First-principles data

cleavage of the SnF(NH2)2–NH2 bond in gas-phase SnF(NH2)3 by PBE0-D3(BJ)//ωB97X-D3(BJ) (remark: not checked against measurements) → 0 K bond dissociation energy 2.95 eV
Co/Si-terminated B20 CoSi(100) with a flat, clean surface, cut with its top layer 1.32 Å above the next (Co/Si) layer, primitive surface cell by PBEsol + Boltzmann transport (remark: the same calculation in r2SCAN missed its lab check on pure metals; leaves out conduction by topological surface states) → degree of diffuse electron scattering, 1 - p (0 when purely specular) 0.185, thickness-normalized surface resistivity contribution, Δρ·t per surface, thick film, current-direction average 32.92 μΩ cm nm, Δρ·t per surface in the large-thickness limit (current along the higher-conductivity of two perpendicular in-plane axes) 32.37 μΩ cm nm, thick-film (ρ − ρ_bulk)·d per surface for current along the more resistive of two perpendicular in-plane axes 33.47 μΩ cm nm, degree of diffuse electron scattering 1 - p without relaxation (0 when purely specular) 0.183, surface-scattering contribution to the resistivity–thickness product per surface, thick-film limit, for fully diffuse scattering (p = 0) 178.37 μΩ cm nm
amorphous InGaZnO4 quenched at 270 K/ps, O atom (bonded to 2 Ga and 1 Zn at 1.84 to 1.99 Å), defect-free, quenched sample 5 by DFT (r2SCAN) (remark: such values missed their lab check; a learned potential made the glass) → oxygen-17 quadrupolar coupling C_Q 4.23 MHz, quadrupolar asymmetry parameter ηQ 0.56
the gas-phase ion-pair formation e⁻ + LaCl3(OH2) → LaCl3⁻ + H2O⁺ + e⁻ by B2GP-PLYP-D3(BJ)//ωB97X-D3(BJ) (remark: not checked against measurements) → reaction threshold energy from thermochemistry at 0 K 12.05 eV
wurtzite-structure GaN with an overall cation-site Sc fraction of 33.3% and the dopants filling adjacent cation layers along c in turn, stress-free, Ga32Sc16N48 cell, uniform polarization reversal through the layered hexagonal structure by DFT (PBEsol) (remark: the same calculation in r2SCAN+rVV10 missed its lab check; real films switch at far lower fields) → ideal coercive field from the steepest point of the switching energy profile, forward 25.8 MV/cm, Ec (intrinsic, max. path slope, backward) 23.5 MV/cm
diamond cubic Si, ruthenium in an interstitial position by r2SCAN with HSE06 band edges (remark: a lower state may be missing) → q_max (stable charge states) 1 e
As1 In1 (No. 216), Sn substituting for As at the (110) antiphase boundary, after sliding sideways from the ideal structure, charge -1 by HSE06 on r2SCAN geometries (remark: not checked against measurements; the reference site may not be converged) → segregation energy at the site closest to the fault plane (negative = bound) -0.544 eV
Al–C2H5 bond cleavage in adsorbed Al(C2H5), giving Al* + C2H5*, on Al/Sc-terminated Al3Sc(111) by r2SCAN+rVV10//rev-vdW-DF2 (remark: this method puts whole depositions too far uphill) → reaction energy relative to isolated adsorbed species, without coadsorbate interactions 0.19 eV